Si4C3Sn [R3m], neutral Sn vacancy, 32-atom cell
functional: DFT-PBEsol
electronic density of states near the Fermi level (within about 0.4 eV): 0.184 states/eV per atom

GaZn2Y3 [P4/mmm], neutral vacant Zn site, simulation box of 24 atoms
functional: DFT-PBEsol
electronic density of states near the Fermi level (within about 0.4 eV): 0.849 states/eV per atom

MnTi9Ge7 [P-31m], two widely spaced dopants
functional: optPBE-vdW
electronic density of states near the Fermi level (within about 0.4 eV): 0.723 states/eV per atom
spin polarisation of the electronic states near the Fermi level: 1.98 %
total magnetization of the cell: 3.527 μB
largest local magnetic moment (spin contribution): 2.039 μB

Al3Cu2 [P-3m1], Ni-on-Al substitution (11-fold site), site fraction 1/18
functional: BEEF-vdW
electronic density of states near the Fermi level (within about 0.4 eV): 0.262 states/eV per atom